We ran r2SCAN on HSE06 geometries on an osmium atom occupying a titanium lattice site in tetragonal strontium titanium oxide in I4/mcm, tetragonal (charge -1, spin 1/2, about C4h symmetry, nucleus: Os with 6 O at 1.99 to 2.02 Å, part of the defect and with the most spin) (remark: transition-metal guests' couplings missed their lab check; some of the distortion may be the host's own; the orbital term is left out, and may be large; the isotropic part lacks core polarization; in a test radical the isotropic part was over 25% off the all-electron value) and found that its dipolar hyperfine coupling constant T of ¹⁸⁹Os (A_∥ = A_iso + 2T) is -61.8 MHz.